First-principles data

Ba₄Na₄SeS₃F₄ in I4mm, no. 107 by r²SCAN -> me* 0.41 m_e
Ba₂Sr₂O₃ in Cmm2, no. 35 by AM05 (remark: doubtful) -> me* 0.31 m_e
CoS₂Cl₂ in C2/m, no. 12 by PBEsol (remark: doubtful) -> me* 0.70 m_e
Fr₆H₂BrF₃ in Cm, no. 8 by r²SCAN -> me* 0.42 m_e
SnSSe in C2/m, sheet, 2 layers by rVV10 (remark: doubtful) -> me* 0.37 m_e
BiSbSTeSe in Cm by LDA -> me* 0.42 m_e
SrAl₂Ge₂O₈ in P3̄, no. 147 by rev-vdW-DF2 -> me* 0.44 m_e
ScTaCo2Bi2 in Pmn21 by r²SCAN (remark: doubtful) -> me* 1.40 m_e
CoI₃ in R3̄, no. 148 by r²SCAN+rVV10 -> me* 2.06 m_e
Cs₂Rb₂AgAu₃S₂Se₂ in P1, no. 1 by r²SCAN -> me* 0.38 m_e
TiMnO4 in P2/c by HISS (remark: not the ground state) -> me* 1.13 m_e
MgCdZnSe₃ in P3m1, no. 156 by rSCAN -> me* 0.13 m_e
HfTi₃Se₈ in P1, no. 1 by MS0 (remark: doubtful) -> me* 1.39 m_e
Sr₂SnI₆ in C2/m, no. 12 by rVV10 (remark: doubtful) -> me* 0.69 m_e
Cs2Rb2OAt2 in I4/mmm by optB86b-vdW -> me* 0.29 m_e
CsTlO2 in R-3m by revTPSS -> me* 0.28 m_e
Nb₂SbO₇F in Cmmm, no. 65 by HSE06 -> me* 0.34 m_e
Bi₂SiO₅ (bismuth metasilicate) in Cmc2₁, no. 36 by r²SCAN (remark: doubtful) -> me* 0.46 m_e
YAlN2 in P4/mmm by PBEsol -> me* 0.10 m_e
PbBiSbO₆ in P312, no. 149 by HSE06 -> me* 0.43 m_e
Sr₄CaO₅ in I4/m, no. 87 by r²SCAN-L (remark: doubtful) -> me* 0.54 m_e
Ca2NbN3 in C2/c by PBEsol -> me* 0.49 m_e
TiSi₃O₈ in P3m1, no. 156 by r²SCAN (remark: doubtful) -> me* 4.90 m_e
CsPbTlCl6 in P312 by PBEsol -> me* 1.62 m_e
Cu₂HfSe₃ in P2₁/m, no. 11 by r²SCAN+D3(BJ) -> me* 0.50 m_e
BaMo₂O₆ in C2/m, no. 12 by PBEsol (remark: doubtful) -> me* 2.18 m_e
ZnSnGeO₅ in C2/c, no. 15 by PBEsol -> me* 0.26 m_e
Rb8Na4Bi3As in Imm2 by r²SCAN -> me* 0.10 m_e
RbCl₃ in P1̄, no. 2 by PBEsol (remark: doubtful) -> me* 0.57 m_e
Mo₄S₂Te₃Se₃ in Pm, no. 6 by LDA -> me* 0.62 m_e
FrInO2 in I-42d by MS-PBEl -> me* 0.28 m_e
Cs2KCrBr6 in Fm-3m by PBEsol -> me* 0.85 m_e